DFT results

| Compound | Space group | Theory | Result |
|---|---|---|---|
| Cs8Zn8Mo12O47(O2) | P1 | DFT-HSE06 | theoretical direct band gap 4.84 eV; theoretical fundamental gap including spin–orbit effects 4.84 eV |
| LaTa3W3MoS14 | P-6 | DFT-HSE06 | theoretical direct band gap 1.92 eV; theoretical fundamental gap including spin–orbit effects 1.47 eV |
| CsBa6HfRu4O18 | P3m1 | DFT-HSE06 | theoretical direct band gap 1.47 eV |
| CaTiTeO6 | P312 | DFT-HSE06 | theoretical direct band gap 4.59 eV |
| Cs4Pt3O3(TeO3)2 | P31m | DFT-HSE06 | theoretical direct band gap 2.45 eV |
| RbSeS | P-1 | r2SCAN+rVV10 | theoretical direct band gap 1.42 eV |
| LaInSe2 | R-3m | DFT-HSE06 | theoretical direct band gap 2.11 eV; theoretical fundamental gap including spin–orbit effects 1.42 eV |
| GdCu3Al4O12 | Im-3 | r2SCAN+U | theoretical direct band gap 1.56 eV |